First-principles data

We ran r2SCAN+rVV10 on Ag$_{2}$KBS$_{3}$ [Pmmn, No. 59] and found that its net magnetization is 0.0 μB/atom. When AuRb$_{3}$Se$_{2}$ [R-3c, No. 167] is calculated with PBE, the net magnetization is 0.0 μB/atom. We ran PBE on CuMgP [Pnma, No. 62] and found that its net magnetization is 0.0 μB/atom. When rubidium tetrafluoroaluminate [Pmmn, No. 59] is calculated with r2SCAN, the net magnetization is 0.0 μB/atom.